GdPt2Si2 [P4/nmm], partner: sapphire(0001), face: (1 0 0); a learned potential, on a structure that it relaxed and DFT didn't; MLIP work of adhesion to sapphire(0001) (MLIP-relaxed, not DFT-relaxed): 1.34 J m-2; ML force field wetting ratio W$_a$/W$_c$ on (0001) sapphire (MLFF-relaxed, not DFT-relaxed): 0.40; MLFF interface energy on a sapphire(0001) substrate (structure relaxed by the MLFF only): 2.30 J m-2
HfZrC [C2/m], partner: sapphire(0001), face: (1 0 0); a learned potential, on a structure that it relaxed and DFT didn't; MLIP work of adhesion to sapphire(0001) (MLIP-relaxed, not DFT-relaxed): 1.15 J m-2
BiCuOTe [P4/nmm], partner: sapphire(0001), face: (1 0 0); a learned potential, on a structure that it relaxed and DFT didn't; MLIP work of adhesion to sapphire(0001) (MLIP-relaxed, not DFT-relaxed): 0.77 J m-2; ML force field wetting ratio W$_a$/W$_c$ on (0001) sapphire (MLFF-relaxed, not DFT-relaxed): 0.67; MLFF interface energy on a sapphire(0001) substrate (structure relaxed by the MLFF only): 1.77 J m-2